First-principles data

r2SCAN+rVV10 gives Ba12MoSn4P11 (space group P1) a ΔEf of -0.94 eV/atom. r2SCAN gives Na8Bi3Nb5O24 (space group R3) a ΔEf of -2.16 eV/atom. HSE06+D3 gives WO2(SO4) (space group P21/c) a ΔEf of -1.59 eV/atom. r2SCAN gives Li₂CaMgAl₂N₄ (space group P1̄) a ΔEf of -1.12 eV/atom. PBEsol gives Th3ZrTiN5 (space group Cm) a ΔEf of -1.62 eV/atom. r2SCANh predicts that LiBeVO₄ (space group I4̄) has a ΔEf of -2.66 eV/atom. r2SCAN predicts that BiMg2ScO6 (space group R3) has a ΔEf of -2.46 eV/atom. r2SCAN+U predicts that CaCu₃Pt₄O₁₂ (space group Im3̄) has a ΔEf of -1.01 eV/atom. HSE06+D3 predicts that ordered Hg₀.₅Cd₀.₅O (space group C2/m) has a ΔEf of -0.70 eV/atom. PBEsol gives omega-phase titanium a ΔEf of 0.00 eV/atom. r2SCAN+rVV10 gives Cs₂NaSiSe (space group P4̄2m) a ΔEf of -0.83 eV/atom. r2SCAN predicts that Sr2LaMoO5N (space group Cmc21) has a ΔEf of -2.76 eV/atom. vdW-DF3-opt2 predicts that PbSnS2 (space group Pm) has a ΔEf of -0.56 eV/atom. r2SCAN+rVV10 predicts that Tl₃SrHgTa₃O₁₄ (space group R3̄m) has a ΔEf of -2.19 eV/atom. r2SCAN gives Re7OsAl8Si8 (space group I4mm) a ΔEf of -0.49 eV/atom. r2SCAN+rVV10 predicts that Ni₂GaSb (space group Pmn2₁) has a ΔEf of -0.24 eV/atom.